When an O atom (neighbours Ga at 1.94 Å (which has 5 O), In at 2.08 Å (6 O), Zn at 2.12 Å (5 O), In at 2.39 Å (6 O); 2.18 Å from the defect) at an O vacancy (charge +2; the missing O was bonded to 1 In and 3 Zn; nearest metals Zn at 2.0 Å, Zn at 2.1 Å, In at 2.3 Å, Zn at 2.6 Å and In at 3.2 Å) in amorphous InGaZnO4 is calculated with HSE06 on r²SCAN geometries (remark: such values missed their lab check; a learned potential made the glass), the quadrupole coupling C_Q of ¹⁷O is 3.53 MHz and the field-gradient asymmetry η is 0.63.